First-principles data

At the transition-state theory on optB88-vdW//r2SCAN+rVV10 (no better than guessing on published processes) level, the initial uptake of bis(cyclopentadienyl)dihydridomolybdenum after the inhibitor aniline (100 Pa; a layer with a one-molecule gap in each cell wherever it stays) on adsorbate-free Mo(110) against non-crystalline Si3N4 with 4.3 NH2 and 4.3 NH per square nanometre (at 10 Pa precursor) (remark: r2SCAN+rVV10 missed its lab check on sticking probabilities; first steps on ideal surfaces, not a film's selectivity; one patch of a glass that a learned potential made; the slab has a lower form; this approach missed its lab check on selectivity; uptake on Mo(110) may be too high) shows a log10 of the Mo(110)/Si3N4 uptake rate ratio at 150 °C of 18.5, a log10 of the Mo(110)/Si3N4 uptake rate ratio at 250 °C of 16.1 and a log10 of the Mo(110)/Si3N4 uptake rate ratio at 350 °C of 14.3.